a-In–Ga–Zn–O with cation ratio In:Ga:Zn = 3:2:1, Ga atom (bonded to 4 O; 3.27 Å from the defect) at an O vacancy holding one H (charge +1; as H on metal; the missing O was bonded to 2 In, 1 Ga and 1 Zn; nearest metals Ga at 1.8 Å, Zn at 2.1 Å, In at 2.2 Å, In at 2.5 Å and In at 3.4 Å) by r2SCAN (remark: not checked against measurements; a learned potential made the glass; without the cell's charged background, about 0.2 eV higher per unit of positive charge; with the core hole its sign may differ) → initial-state Ga 1s core-level binding energy shift relative to the Ga average in the defect-free film -0.19 eV, initial-state chemical shift of the Ga 1s XPS binding energy from the same atom's defect-free value -0.14 eV
a-In–Ga–Zn–O with cation ratio In:Ga:Zn = 1:2:1, Ga atom (bonded to 5 O; 3.12 Å from the defect) at interstitial H (charge +1; as a hydroxyl; nearest metals Ga at 2.5 Å, In at 2.7 Å, In at 3.0 Å, Zn at 3.0 Å and Ga at 3.1 Å) by r2SCAN (remark: not checked against measurements; a learned potential made the glass; without the cell's charged background, about 0.2 eV higher per unit of positive charge; with the core hole its sign may differ) → initial-state Ga 1s core-level binding energy shift relative to the Ga average in the defect-free film 0.07 eV, initial-state chemical shift of the Ga 1s XPS binding energy from the same atom's defect-free value 0.16 eV
amorphous indium-gallium oxide (1:2 In:Ga), Ga atom (bonded to 4 O; 2.91 Å from the defect) at an O vacancy (charge 0; the missing O was bonded to 2 In and 1 Ga; nearest metals Ga at 1.4 Å, In at 2.1 Å, In at 2.5 Å, Ga at 2.9 Å and Ga at 3.3 Å) by r2SCAN (remark: not checked against measurements; a learned potential made the glass; with the core hole its sign may differ) → initial-state Ga 1s core-level binding energy shift relative to the Ga average in the defect-free film -0.09 eV, initial-state chemical shift of the Ga 1s XPS binding energy from the same atom's defect-free value 0.12 eV
amorphous indium-gallium oxide (1:5 In:Ga), Ga atom (with a share of the trapped electrons; neighbours O at 1.85, 1.89 and 1.91 Å; nearest metal Ga at 2.39 Å; 1.63 Å from the defect) at an O vacancy holding one H (charge -1; as H on metal; the missing O was bonded to 1 In and 2 Ga; nearest metals Ga at 1.4 Å, Ga at 1.6 Å, In at 2.4 Å, Ga at 2.9 Å and Ga at 3.4 Å) by r2SCAN (remark: not checked against measurements; a learned potential made the glass; metals trap two of the electrons, and in HSE06 such forms are almost never as stable as charge +1; without the cell's charged background, about 0.2 eV higher per unit of positive charge; with the core hole its sign may differ) → initial-state Ga 1s core-level binding energy shift relative to the Ga average in the defect-free film -0.23 eV, initial-state chemical shift of the Ga 1s XPS binding energy from the same atom's defect-free value -0.12 eV
amorphous gallium-zinc oxide (2:1 Ga:Zn), Ga atom (with a share of the trapped electrons; neighbours O at 1.87, 1.89 and 1.90 Å; nearest metal Ga at 2.63 Å; 1.45 Å from the defect) at an O vacancy (charge 0; the missing O was bonded to 3 Ga; nearest metals Ga at 1.4 Å, Ga at 1.6 Å, Ga at 2.0 Å, Zn at 3.4 Å and Ga at 3.5 Å) by r2SCAN (remark: not checked against measurements; a learned potential made the glass; with the core hole its sign may differ) → initial-state Ga 1s core-level binding energy shift relative to the Ga average in the defect-free film 0.05 eV, initial-state chemical shift of the Ga 1s XPS binding energy from the same atom's defect-free value 0.19 eV
amorphous Ga-Zn oxide (Ga:Zn = 5:1), Ga atom (bonded to 4 O and 1 H; to 4 O without the defect; 1.75 Å from the defect) at interstitial H (charge -1; as H on metal; nearest metals Zn at 1.6 Å, Ga at 1.7 Å, Ga at 3.0 Å, Ga at 3.1 Å and Ga at 3.6 Å) by r2SCAN (remark: not checked against measurements; a learned potential made the glass; usually not the lowest form at this charge; without the cell's charged background, about 0.2 eV higher per unit of positive charge; with the core hole its sign may differ) → initial-state Ga 1s core-level binding energy shift relative to the Ga average in the defect-free film 0.11 eV, initial-state chemical shift of the Ga 1s XPS binding energy from the same atom's defect-free value -0.27 eV
a-In–Ga–Zn–O with cation ratio In:Ga:Zn = 1:4:1, Ga atom (bonded to 4 O; 3.52 Å from the defect) at an O vacancy (charge 0; the missing O was bonded to 3 Ga; nearest metals Ga at 1.2 Å, Ga at 1.7 Å, Ga at 3.0 Å, Zn at 3.1 Å and Ga at 3.5 Å) by r2SCAN (remark: not checked against measurements; a learned potential made the glass; with the core hole its sign may differ) → initial-state Ga 1s core-level binding energy shift relative to the Ga average in the defect-free film 0.00 eV, initial-state chemical shift of the Ga 1s XPS binding energy from the same atom's defect-free value 0.07 eV
a-In–Ga–Zn–O with cation ratio In:Ga:Zn = 2:3:1, Ga atom (bonded to 4 O; to 5 O without the defect; 2.17 Å from the defect) at an O vacancy (charge +2; the missing O was bonded to 1 In and 2 Ga; nearest metals Ga at 2.2 Å, In at 2.2 Å, Ga at 2.8 Å, Zn at 3.0 Å and In at 3.1 Å) by r2SCAN (remark: not checked against measurements; a learned potential made the glass; without the cell's charged background, about 0.2 eV higher per unit of positive charge; with the core hole its sign may differ) → initial-state Ga 1s core-level binding energy shift relative to the Ga average in the defect-free film 0.51 eV, initial-state chemical shift of the Ga 1s XPS binding energy from the same atom's defect-free value 0.11 eV
a-InGaZnO$_{4}$ model prepared by cooling at 3 K/ps, Ga atom (bonded to 4 O; 3.19 Å from the defect) at an O vacancy holding one H (charge -1; as H on metal; the missing O was bonded to 1 In, 1 Ga and 1 Zn; nearest metals Ga at 1.6 Å, In at 1.9 Å, Zn at 1.9 Å, Ga at 3.2 Å and In at 3.5 Å) by r2SCAN (remark: not checked against measurements; a learned potential made the glass; metals trap two of the electrons, and in HSE06 such forms are almost never as stable as charge +1; includes a lasting rearrangement of the glass; without the cell's charged background, about 0.2 eV higher per unit of positive charge; with the core hole its sign may differ) → initial-state Ga 1s core-level binding energy shift relative to the Ga average in the defect-free film 0.11 eV, initial-state chemical shift of the Ga 1s XPS binding energy from the same atom's defect-free value -0.04 eV
amorphous Ga2O3, Ga atom (bonded to 4 O; 2.39 Å from the defect) at interstitial H (charge +1; as a hydroxyl; nearest metals Ga at 2.4 Å, Ga at 2.5 Å, Ga at 2.5 Å, Ga at 2.6 Å and Ga at 3.0 Å) by r2SCAN (remark: not checked against measurements; a learned potential made the glass; without the cell's charged background, about 0.2 eV higher per unit of positive charge; with the core hole its sign may differ) → initial-state Ga 1s core-level binding energy shift relative to the Ga average in the defect-free film 0.23 eV, initial-state chemical shift of the Ga 1s XPS binding energy from the same atom's defect-free value 0.28 eV
amorphous indium-gallium oxide (1:1 In:Ga), Ga atom (bonded to 4 O; 3.15 Å from the defect) at interstitial H (charge -1; as a hydroxyl; nearest metals In at 2.4 Å, Ga at 2.4 Å, Ga at 2.5 Å, Ga at 2.8 Å and Ga at 3.1 Å) by r2SCAN (remark: not checked against measurements; a learned potential made the glass; it may ionize in a larger cell; metals trap two of the electrons, and in HSE06 such forms are almost never as stable as charge +1; without the cell's charged background, about 0.2 eV higher per unit of positive charge; with the core hole its sign may differ) → initial-state Ga 1s core-level binding energy shift relative to the Ga average in the defect-free film 0.47 eV, initial-state chemical shift of the Ga 1s XPS binding energy from the same atom's defect-free value -0.12 eV
amorphous gallium-zinc oxide (1:5 Ga:Zn), Ga atom (bonded to 4 O; 3.55 Å from the defect) at an O vacancy (charge +2; the missing O was bonded to 2 Ga and 1 Zn; nearest metals Zn at 2.3 Å, Ga at 2.9 Å, Ga at 2.9 Å, Zn at 3.0 Å and Zn at 3.2 Å) by r2SCAN (remark: not checked against measurements; a learned potential made the glass; includes a lasting rearrangement of the glass; without the cell's charged background, about 0.2 eV higher per unit of positive charge; with the core hole its sign may differ) → initial-state Ga 1s core-level binding energy shift relative to the Ga average in the defect-free film 0.24 eV, initial-state chemical shift of the Ga 1s XPS binding energy from the same atom's defect-free value 0.10 eV
amorphous indium-gallium oxide (2:1 In:Ga), Ga atom (bonded to 4 O; to 5 O without the defect; 2.33 Å from the defect) at an O vacancy (charge +2; the missing O was bonded to 2 In and 2 Ga; nearest metals Ga at 2.3 Å, Ga at 2.3 Å, In at 2.4 Å, In at 2.4 Å and In at 3.6 Å) by r2SCAN (remark: not checked against measurements; a learned potential made the glass; without the cell's charged background, about 0.2 eV higher per unit of positive charge; with the core hole its sign may differ) → initial-state Ga 1s core-level binding energy shift relative to the Ga average in the defect-free film 0.48 eV, initial-state chemical shift of the Ga 1s XPS binding energy from the same atom's defect-free value 0.44 eV
amorphous gallium-zinc oxide (1:2 Ga:Zn), Ga atom (bonded to 4 O; 2.37 Å from the defect) at interstitial H (charge -1; as a hydroxyl; nearest metals Ga at 2.4 Å, Zn at 2.4 Å, Zn at 2.5 Å, Zn at 2.6 Å and Zn at 2.7 Å) by r2SCAN (remark: not checked against measurements; a learned potential made the glass; metals trap two of the electrons, and in HSE06 such forms are almost never as stable as charge +1; without the cell's charged background, about 0.2 eV higher per unit of positive charge; with the core hole its sign may differ) → initial-state Ga 1s core-level binding energy shift relative to the Ga average in the defect-free film -0.20 eV, initial-state chemical shift of the Ga 1s XPS binding energy from the same atom's defect-free value 0.56 eV